Calculated properties

Mg3NbSbO8 [R3m] was studied in r2SCAN+D3(BJ), where its static k value equals 8.8.

Within r2SCAN+D3(BJ)-ATM, SrInGaSnO6 [R3] (on the lattice of SrAlInSnO6) is found to have a static k value of 11.4.

Within r2SCAN+D3(BJ)-ATM, CsRb3TeSe [I212121] is found to have a static k value of 5.7.

TlHF2 [R-3m] (+0.5% uniaxial strain along [0001]) was studied in r2SCAN (remark: doubtful: two programs disagree under PBEsol), where its static k value equals 23.2.

Within PBEsol, Mg2Cd3ZnSe6 [C222] (remark: doubtful) is found to have a static k value of 9.5.

Cs2CdTe2 [Ibam] was studied in r2SCAN, where its static k value equals 8.1.

Within r2SCAN, Sr4Sb2O [I4mm] (+2.4% biaxial strain in the (001) plane, other dimensions held) is found to have a static k value of 27.6.

Within r2SCAN, RaPH [R3m] is found to have a static k value of 13.9.

BaY2O4 [Fd-3m] was studied in r2SCAN, where its static k value equals 14.8.

K2CuGaF6 [C2/m] was studied in PBEsol, where its static k value equals 4.5.

Within r2SCAN, GeHf2C3 [P3m1] (remark: doubtful) is found to have a static k value of 16.6.

Sn2Cd3SSe4 [Imm2] was studied in PBEsol, where its static k value equals 11.6.

Within r2SCAN, LaYTa2O8 [P2] is found to have a static k value of 17.2.

Be3Zn2O5 [R3m] was studied in PBEsol, where its static k value equals 9.5.

Within PBEsol, RbK3Na4S4 [I4mm] is found to have a static k value of 9.1.

Al5NP3As [Imm2] was studied in PBEsol (remark: doubtful), where its static k value equals 12.4.